Computed values

According to HSE06, N on O's site next to a vacancy of In in bixbyite In2O3 (Ia-3) (charge +1, spin 1/2, on the In site with 6 O at a mean 2.19 Å, about C1 symmetry, nucleus: In with 5 O at 2.08 to 2.22 Å, 3.43 Å from the atom with the most spin) (remark: this charge is never the stable one; the isotropic part lacks core polarization) has a principal ¹¹⁵In hyperfine coupling constant of smallest magnitude of 11.7 MHz, an A(¹¹⁵In) principal value (second largest in magnitude) of 11.8 MHz and a principal ¹¹⁵In hyperfine coupling constant of largest magnitude of 15.3 MHz.
At the r2SCAN-D4 on a saddle from the learned potential OrbMol-v2 level, the vapor-phase conversion of W(CO)₅ into WH(PH₂)(CO)₅ via PH₃ oxidative addition (remark: not checked against measurements; DFT didn't confirm this saddle) shows a TS electronic energy relative to the isolated reactants (singlet surface, step 2 of 2) of -16.7 kJ mol⁻¹.
At the LAK on r2SCAN geometries level, an O atom (bonded to 1 In, 1 Ga and 1 Zn; 3.17 Å from the defect) at an O vacancy holding one H (charge +1; as H on metal; the missing O was bonded to 2 In, 1 Ga and 1 Zn; nearest metals Ga at 1.6 Å, Zn at 2.1 Å, In at 2.4 Å, In at 2.5 Å and Ga at 3.2 Å) in amorphous indium gallium zinc oxide with an atomic ratio of In:Ga:Zn = 4:1:1 (remark: such values missed their lab check; a learned potential made the glass) shows a ¹⁷O NMR quadrupolar coupling parameter C_Q of 4.88 MHz.
According to r2SCAN + one-dimensional multiphonon theory with HSE06 coupling, an Al_Ga-Oᵢ pair in monoclinic GaInO₄Zn (P2/m) (with its cations ordered, net spin 1 μB at charge -1 and 0 μB at charge -2, in a metastable form at charge -2) (remark: one charge is never the lowest (negative U); the pair isn't bound at some charges; one vibration describes it poorly; from an extrapolated curve; other routes probably dominate; such values missed their lab check badly, and real capture can be far faster) has a σp(T = 300 K) for direct multiphonon capture of a hole at a defect of charge -2 of 6.2e-15 cm².